C on O's site next to Sc on Hf's site in monoclinic HfO2 (P21/c) (charge 0, spin 1/2, on the O site with 3 Hf at a mean 2.08 Å, about C1 symmetry, nucleus: Hf with 7 O at 2.03 to 2.23 Å, 3.13 Å from the atom with the most spin) was studied in HSE (remark: the isotropic part lacks core polarization), where its Hf-177 isotropic HFCC equals 25.0 MHz and its dipolar ¹⁷⁷Hf hyperfine coupling constant T (A∥ = a_iso + 2T) equals 1.62 MHz. The La-Ta pair (La_Zr–Ta_Hf) in HfO4Zr (Pc) (polar orthorhombic phase, Hf and Zr in alternate (001) planes, charge +1, spin 1/2, about C1 symmetry, nucleus: Hf with 7 O at 2.02 to 2.28 Å, 4.02 Å from the atom with the most spin) was studied in DD-PBE0 on HSE06 geometries (remark: a lower, rearranged state exists; the isotropic part lacks core polarization), where its Hf-177 isotropic HFCC equals 14.5 MHz and its dipolar ¹⁷⁷Hf hyperfine coupling constant T (A∥ = a_iso + 2T) equals 5.17 MHz.